Formula & Space group & Case & Functional & Remark & Result \\
\hline
CaGeO$_3$ perovskite & Pnma & (001) surface, 7.9 Å thick & r²SCAN & - & ionization energy 6.40 eV \\
monoclinic Ca$_2$Pd$_2$Au$_3$ & C2/m & (110) surface, 12.0 Å thick & GGA-PBEsol & - & computed band gap 0.00 eV \\
rhombohedral Cs$_5$CuSb$_2$ & R$\bar{3}$m & (11$\bar{2}$0) surface, 6.3 Å thick & HSE03 & - & electron affinity 1.15 eV \\
Ni6Ga2N & Fm-3m & - & GGA-PBEsol & - & formation energy -0.31 eV/atom \\
monoclinic Ti$_6$C$_3$SO & C2 & - & BLYP & - & formation energy -1.37 eV/atom \\
cubic TiRhCoZn & F$\bar{4}$3m & (110) surface, 6.2 Å thick & OFR2 & doubtful: it includes the strain energy of another functional's geometry & surface energy 2.27 J/m2 \\
tetragonal BaSr$_2$Ca$_3$ & P4/mmm & Mg substituting for Sr (MgSr), sublattice concentration 1/8 & GGA-PBEsol & - & density of states within about 0.4 eV of the Fermi level 1.404 states/eV per atom \\
breathing pyrochlore CuInCr$_4$S$_8$ & - & - & r²SCAN & - & computed widest gap near the Fermi level 0.428 eV; computed gap between filled and empty levels 0.428 eV \\
TaTiW2Mo2 & I4/mmm & - & r²SCAN & - & transverse speed of sound in a polycrystal 2.329 km/s; elastic Debye temperature 309.9 K \\
Sr2MgS2Br2 & I4/mmm & - & HSE & - & computed band gap 3.52 eV \\
trigonal TaNb$_2$N$_3$ & P$\bar{3}$m1 & C substituting for N (CN) (site 4 of 4), sublattice concentration 1/24 & HSE & - & substitution energy 1.18 eV \\
tetragonal BaSr$_2$Sc$_2$O$_6$ & I4/mmm & Bi substituting for Sr (BiSr), sublattice concentration 1/6 & HISS & doubtful & computed widest gap near the Fermi level 3.072 eV; net spin moment of the cell 0.500 μB; largest spin moment on one atom 0.085 μB \\